{"compound": "NaGdSe₂", "space_group": "R3̄m", "system": "biaxially strained by -0.8% in the (0001) plane", "method": "PBEsol0", "net moment [μB/atom]": 1.8}
{"compound": "Ni₅Li", "space_group": "P4/mmm", "method": "r²SCAN", "net moment [μB/atom]": 0.6}